Computed values

When amorphous calcium silicon aluminum oxynitride (Ca0.4Si0.38Al0.22O0.857N0.422) is calculated with r2SCAN+rVV10 (remark: a learned potential made the glass), the phonon heat capacity Cv(500 K) in the harmonic approximation is 0.911 J/(g K) and the phonon heat capacity Cv(600 K) in the harmonic approximation is 0.957 J/(g K).